Q: What does DFT-r2SCAN give for S substituting for Si at the coincidence interface of tetragonal MoSi2(110) with Ta-terminated WC-type TaN(0001) (one solute atom per 0.71 nm², matched at 4:9 surface cells, rotated by 0.1°, TaN strained by 2.8% and 2.5%) (remark: not checked against measurements; an idealized interface, with no sites tried inside the TaN; the host has moments that may be an artifact; the conductor would break within itself first)?
A: The solute energy on the TaN fracture surface minus that on a substitutional site in bulk MoSi$_2$ is -4.69 eV.

Task: estimate the PBE0-D3(BJ)//ωB97X-D3(BJ) result for the gas-phase formation of NbH$_2$Cl$_3$ and HCl from NbHCl$_4$ and H$_2$ by protonolysis (remark: the same calculation in ωB97M-V missed its lab check on transition metals' reaction enthalpies).
Answer: enthalpy change of the reaction at 298 K 119.8 kJ/mol

Task: estimate the r2SCAN+rVV10 result for one S atom on free-standing graphene with a single C vacancy whose 3 rim atoms are replaced by N (remark: r2SCAN+rVV10 missed the one such barrier measured; bonds of the sheet break open).
Answer: energy of the penetration transition state with respect to the isolated atom 0.92 eV and ΔE$_{TS}$ (permeation, pristine-sheet adatom reference) 1.48 eV

Task: estimate the PBEsol on r2SCAN geometries result for solute Sb atoms in ZrB$_2$ (P6/mmm) (Δμ$_i$ ≤ 0 and vacancy E$_f$ ≥ 0 as the only bounds on the rich limits, no limits from other compounds) (remark: the same calculation in r2SCAN missed its lab check; may not be converged with the cell's size; this route is in doubt).
Answer: equilibrium activation energy for diffusion by the Zr vacancy mechanism, relative to its most stable site (Zr-rich limit) 11.79 eV and equilibrium activation energy for diffusion by the Zr vacancy mechanism, relative to its most stable site (B-rich limit) 6.91 eV

Task: estimate the DFT-r2SCAN result for CoSi (P2$_1$3) (B20 structure, uniaxial tension along [110]).
Answer: lowest zone-centre optical phonon frequency at 12.5% tensile strain, negative if imaginary 3.36 THz

Task: estimate the r2SCAN+rVV10 result for the reaction 1/2 O2(g) → O(surface) on bare Rh(111) following oxygen adsorption, 8.0 × 10¹⁴ cm⁻² O added (A = 0.75 nm² per surface cell) (remark: this method missed its lab check; r2SCAN+rVV10's magnetism here may be an artefact).
Answer: mean reaction energy between zero coverage and this coverage -2.00 eV and coverage-averaged reaction energy, 5.4 nm⁻² → this coverage -1.68 eV

Q: What does vdW-DF2 give for N2H4 adsorbed on bare Cu(100) (coverage 0.99 per nm², intact)?
A: The closest bonding distance of adsorbate N to surface Cu is 2.25 Å.

Q: What does G0W0@ωB97X-D3(BJ)//ωB97X-D3(BJ) give for gaseous CoO(OH) (name: hydroxooxocobalt) (remark: not checked against measurements)?
A: The IE of occupied level 1, numbered from the top with degenerate levels merged is 10.9 eV, the IE of occupied level 2, numbered from the top with degenerate levels merged is 10.9 eV, the IE of occupied level 3, numbered from the top with degenerate levels merged is 11.2 eV, the IE of occupied level 4, numbered from the top with degenerate levels merged is 11.3 eV, the IE of occupied level 5, numbered from the top with degenerate levels merged is 11.7 eV and the IE of occupied level 6, numbered from the top with degenerate levels merged is 11.8 eV.

Q: What does r2SCAN+rVV10 on rescaled rev-vdW-DF2 geometries give for outward diffusion of F at the Sc-terminated ScSi(010) surface (axes c < a < b, 1.7 F atoms/nm², from its most stable site up to 2.15 Å deep to that on the surface) (remark: not checked against measurements; run without spin, though it may be magnetic; metastable, as a structure with a displaced host atom lies lower; a lower minimum on the inner side makes the barrier from there higher; the saddle leads to a state with a displaced host atom)?
A: The overall activation barrier E$_a$ (not ZPE-corrected) is 0.27 eV.

Task: estimate the RPBE//r2SCAN+rVV10 result for the reaction AlBr2* + F* + HBr(g) → AlBr3* + HF(g) at a top Al atom (originally bonded to 6 F) on α-AlF3(01-12) at its sixfold site (1.92 nm² cell) (remark: not checked against measurements; a state may be metastable).
Answer: reaction energy of the ligand's uptake 1.52 eV

Task: estimate the PBEsol on r2SCAN geometries result for the Pt interstitial ($\mathrm{Pt_{i}}$) in Ta$_2$C (P$\bar{3}$m1) (remark: not checked against measurements).
Answer: E$_{sol}$(Pt) vs. bulk Pt 4.98 eV

Task: estimate the RPBE//r2SCAN+rVV10 result for the reaction N(g) → N(surface) on initially bare Si(100), with buckled dimers (p(2×2)), after adsorbing 6.8 N per nm² (1.18 nm² cell) (remark: r2SCAN+rVV10 missed its lab check on metals; a rebuilt layer, which a real surface needn't reach).
Answer: mean reaction energy between zero coverage and this coverage -5.89 eV

Q: What does DFT-PBEsol give for the band of the antisymmetric deformation of CH3 bonded to Si (the lower in wavenumber of 2 such; one mode per cell) at the reacting site after the step SiMe3* → SiMe2* + Me* (earlier: SiMe3(NMe2) dissociates at its bond to NMe2) on clean Ru(0001) (A$_{cell}$ = 1.0 nm²) (remark: such values missed their lab check in r2SCAN+rVV10; the product may have lower forms)?
A: The wave number (harmonic) is 1244 cm^-1.

Q: What does r2SCAN + one-dimensional multiphonon theory with HSE06 coupling give for a pair made of Hf substituting for Al and the H interstitial ($\mathrm{Hf_{Al}}$–$\mathrm{H_{i}}$) in alpha-Al$_2$O$_3$ (overall spin moment 0 μB when the defect charge is 0, 1 μB when it is -1) (remark: such values missed their lab check badly, and real capture can be far faster)?
A: The direct non-radiative multiphonon capture cross-section for electrons at room temperature, defect initially in charge state 0 is 1.7e-17 cm².

Q: What does RPBE on rescaled r2SCAN geometries give for an additional S atom in a-Ti$_{35}$Al$_{15}$N$_{50}$ (avg. over cells, w/o ZPE) (remark: not checked against measurements; a site's energy may be too low, if the glass itself settled; a most stable site has a host atom moved to another place, and a lower one may have been missed; the glass itself settled at a site, which makes this unsure; a learned potential made the glass)?
A: The dissolution energy per atom from gaseous triplet S$_2$ at the most stable site is -2.08 eV.

Q: What does PBE0-D3(BJ)/SMD//B3LYP-D4 give for the oxidation of the Si-Si bond in the silicon cluster model Si(SiH$_3$)$_2$(OH)-SiH$_3$ by H$_2$O$_2$ in aqueous solution (extra explicit H2O: 4, etchant: 1 mol/L, path: alternative to lowest found, mechanism: multistep oxidation) (remark: this method missed its lab check)?
A: The largest free energy barrier at 25 °C measured from the reactants or any preceding minimum is 81.8 kJ/mol.

Task: estimate the result of a collision-limit estimate on ωB97M-V//PBE0-D3(BJ) for the gas-phase reaction Sc(SiH3)Cl2 → ScCl2 + SiH3 (remark: not checked against measurements).
Answer: upper-bound log10 k(p→∞) at 400 °C, with k in s⁻¹ 0.0

Q: What does r2SCAN ΔSCF on HSE06 geometries give for an O atom (bonded to 2 Si at 1.71 to 1.72 Å and 1 Hf at 2.32 Å; 6.2 Å from the defect's centre; 1.4 Å into the amorphous SiO2 from the interface) at interstitial H (charge +1; 1.3 Å into the amorphous HfO2 from the interface) in a stack of non-crystalline HfO$_2$ layer over a non-crystalline SiO$_2$ underlayer (remark: atoms' shifts narrowly missed their lab check; one small model of the interface; includes a wider rearrangement of the stack; includes this model's interface dipole)?
A: The oxygen 1s binding energy minus its average over the interior of the amorphous HfO$_2$ lacking the defect is 2.48 eV.

Q: What does optB88-vdW//rev-vdW-DF2 give for dissociation of adsorbed AlI$_3$ into AlI$_2$* and I* on the Al/Ni-terminated (110) surface of NiAl at a Cp precoverage of 3.7 nm⁻² (lateral cell area: 1.64 nm²) (remark: the same calculation in rev-vdW-DF2 missed its lab check on clean surfaces' barriers; the barrier may be too high, as the path starts above the reactants' lowest state; the saddle has no imaginary mode on a rigid slab; any barrier to entering the layer is left out)?
A: The apparent activation energy relative to the gas-phase reactant is -0.09 eV.

Q: What does DFT-r2SCAN give for an O atom (bonded to 2 In, 1 Ga and 1 Zn; 3.20 Å from the defect) at an O vacancy (charge +2; the missing O was bonded to 1 In and 3 Zn; nearest metals Zn at 2.2 Å, In at 2.3 Å, Zn at 2.3 Å, Zn at 2.9 Å and Zn at 3.7 Å) in amorphous In-Ga-Zn-O (In:Ga:Zn = 5:1:6) (remark: such values missed their lab check; a learned potential made the glass; includes a lasting rearrangement of the glass)?
A: The ¹⁷O NMR quadrupolar coupling parameter C_Q is -1.65 MHz and the η$_Q$ is 0.84.

Q: What does DFT-r2SCAN give for an H atom (neighbours Ga at 1.67 Å (which has 5 O), Zn at 1.75 Å (4 O); nearest O at 2.42 and 2.44 Å) at interstitial H (charge -1; as H on metal; nearest metals Ga at 1.7 Å, Zn at 1.8 Å, Ga at 2.2 Å, Zn at 3.0 Å and Ga at 3.1 Å) in amorphous Ga-Zn oxide (Ga:Zn = 2:1) (remark: such values missed their lab check, which had only other elements; a learned potential made the glass; usually not the lowest form at this charge)?
A: The ²H quadrupolar coupling constant (C_Q) is 0.079 MHz and the η$_Q$ is 0.24.

Task: estimate the DD-PBE0 on HSE06 geometries result for a pair made of La substituting for Hf and La substituting for Zr ($\mathrm{La_{Hf}}$–$\mathrm{La_{Zr}}$) in ZrHfO$_4$ (Pc) (polar orthorhombic phase, Hf and Zr in alternate (001) planes, charge -1, spin 1/2, about C1 symmetry, nucleus: Hf with 7 O at 2.11 to 2.15 Å, 2.14 Å from the atom with the most spin) (remark: this charge is never the stable one; the defect's images may have set the spin's place).
Answer: Voronoi spin population of the atom -0.007 electrons

Task: estimate the r2SCAN+rVV10//rev-vdW-DF2 result for Si$_2$Cl$_6$ on silicon-terminated tetragonal MoSi$_2$(112) with a pre-existing N(CH$_3$)$_2$ coverage of 3.2 per nm² (lateral cell area: 1.24 nm²) (remark: the same calculation in rev-vdW-DF2 missed its lab check on clean surfaces).
Answer: E$_{ads}$ (negative if bound) -0.61 eV and change in adsorbate binding energy from the clean surface (positive = weakened, negative = strengthened) -0.01 eV

Task: estimate the r2SCAN+rVV10 result for a free-standing (201) film of 8 cation layers cut from antipolar orthorhombic (Pbca) HfO2 (indexed on a 10.0 × 5.2 × 5.0 Å cell, with 3 H2O taken up on each face per 74 Å² cell) (remark: the same calculation in HSE06 missed its lab check; sensitive to the arrangement of H; the k-mesh can miss a band edge).
Answer: E$_{vac}$ − E$_{VBM}$(bulk) on the side with the higher vacuum level 7.38 eV and ionisation energy I from bulk E$_v$ at the face with lower E$_{vac}$ 7.02 eV

Task: estimate the r2SCAN-D4//ωB97X-D3(BJ) result for the gas-phase ligand exchange Ni(Me-amd)2 + AlH3 → NiH(Me-amd) + AlH2(Me-amd) (Me-amd: N,N'-dimethylacetamidinate) (remark: not checked against measurements).
Answer: enthalpy change of the reaction at 298 K -46.8 kJ/mol

Q: What does LDA on r2SCAN+rVV10 geometries give for a shorted capacitor of wurtzite Al0.67Sc0.33N (0001) between Mo(110) electrodes (8 cation planes thick, ordered alloy with zigzag chains of the rarer cation, bcc Mo strained to fit the film, abrupt single-domain model, with 1/3 H added for each outermost cation at its top interface, polarized away from the top interface) (remark: the same calculation in HSE06 missed its lab check)?
A: The φ$_{Bn}$ at the interface where P points from the electrode into the film is 0.82 eV, the n-type Schottky barrier with polarisation pointing towards the interface is 1.10 eV, the depth of the valence-band maximum below the electrode Fermi level (P away from the interface) is 1.96 eV and the hole Schottky barrier height with polarization pointing toward the interface is 1.68 eV.

Q: What does ωB97M-V/SMD//B3LYP-D4 give for W–O bond cleavage in WO$_2$(OH)-OWO$_2$OH (a cluster model of WO$_3$) by OH⁻ in aqueous solution (microsolvated by 6 additional H2O, c(etchant) = 1 mol/L, bond hydrolysis) (remark: this method missed its lab check; includes the metal's uptake of water; the metal may hold too few waters; forms with a further bridge, which can be much lower, were left out)?
A: The electronic energy of the pre-reaction complex with respect to the separated reactants is -214.4 kJ/mol and the electronic activation energy ΔE‡ for breaking the W–O bond, referenced to infinitely separated reactants is -173.9 kJ/mol.

Q: What does HISS give for hydrogen interstitial defect in a-In-W-O, In/W = 14/1 (156-atom model no. 4, E$_F$ = E$_{CBM}$, chemical potential from ½H$_2$) (remark: a learned potential made the glass; not checked against measurements)?
A: The formation energy of the most favorable site in the +1 charge state is -1.19 eV.

Q: What does rev-vdW-DF2 give for *SiICH3 → *SiCH3 + *I on Mo5Si3(110) (Si-terminated) (remark: this method missed its lab check)?
A: The E$_a$ from the adsorbed reactant is 0.24 eV.

Task: estimate the r2SCAN+rVV10 result for a bilayer of WSiGeN4 (N-Ge-N-W-N-Si-N from the bottom) on MoSi2N4 with its upper layer shifted 5/12 of the cell's long diagonal from AbBcBbA AcCbCcA stacking (sites lettered from the bottom, anions in capitals, strained to a common lattice, AbBcBbA BaAcAaB is at 1/3) (remark: not checked against measurements).
Answer: stacking energy relative to AbBcBbA BaAcAaB 14.45 meV per unit cell, interlayer separation measured between the facing planes of atoms 2.917 Å and electrostatic potential jump from the vacuum below to the vacuum above 596.4 mV

Q: What does PBE0-D3(BJ)//ωB97X-D3(BJ) give for the reactant complex of the gas-phase abstraction Cu(P(CH3)3)(acac) + Cl → Cu(CH3C(O)CHC(CH2)O)(P(CH3)3) + HCl (doublet; acac: acetylacetonate) (remark: not checked against measurements)?
A: The enthalpy relative to the separated reactants at 298 K is -240.2 kJ/mol.

Task: estimate the PBEsol on HSE06 geometries result for a pair made of Zr substituting for Al and a vacant N site ($\mathrm{Zr_{Al}}$–$\mathrm{Va_{N}}$) in wurtzite AlN (charge +1, spin 1/2, about Cs symmetry, nucleus: Al with 4 N at 1.87 to 1.89 Å, 3.18 Å from the atom with the most spin, mean of 2 alike).
Answer: aluminum-27 nuclear quadrupole coupling eQV_zz/h -3.31 MHz and Voronoi spin population of the atom 0.004 electrons